Crystal; Symmetry; Method; Mean electron mass [electron masses]
La2MgO6Ti; #14; PBEsol; 2.17